Computed values

Q: What does PBE+D3(BJ) give for S2 Se2 Sn1 Ta1 (P-6m2, hexagonal)?
A: The E_f is -0.52 eV atom⁻¹.

Task: estimate the DFT (LDA) result for Hf1 S2 Se6 Sn3 (P3m1, trigonal) (remark: doubtful: it includes the strain energy of another functional's geometry).
Answer: E_f -0.64 eV atom⁻¹

Task: estimate the DFT (LDA) result for O10 Ta3 V1 (Pm, monoclinic).
Answer: E_f -2.99 eV atom⁻¹

Task: estimate the r²SCAN+D4 result for GaAlP2 (Pmn21).
Answer: E_f -0.63 eV atom⁻¹

Task: estimate the DFT-PBE result for Au9 In1 Sb1 Sn1 (P4mm, tetragonal).
Answer: E_f -0.02 eV atom⁻¹

Q: What does PBE+U give for Eu3 Ge2 Pd4 Si2 (Immm, orthorhombic)?
A: The E_f is -0.73 eV atom⁻¹.

Q: What does DFT (r2SCAN) give for Sr2RuBiO6 (P4/mmm) (remark: doubtful: it includes the strain energy of another functional's geometry)?
A: The E_f is -1.91 eV atom⁻¹.

Task: estimate the DFT-PBEsol result for PdNi6In5 (Imm2).
Answer: E_f -0.17 eV atom⁻¹

Q: What does PET-MAD-S 1.6+D3(BJ) (machine-learned potential) give for ordered CdS0.6Se0.4 (R3m, rhombohedral)?
A: The E_f is -0.80 eV atom⁻¹.

Q: What does DFT-PBE give for Cl6 K3 Mo1 (Fm-3m, cubic) (remark: doubtful: it includes the strain energy of another functional's geometry)?
A: The E_f is -1.76 eV atom⁻¹.

Q: What does DFT-PBEsol give for Co1 Fe4 Mn1 (Pm, monoclinic)?
A: The E_f is 0.05 eV atom⁻¹.

Q: What does DFT-PBE give for Ca1 O2 S1 Zr1 (P4/mmm, tetragonal)?
A: The E_f is -2.62 eV atom⁻¹.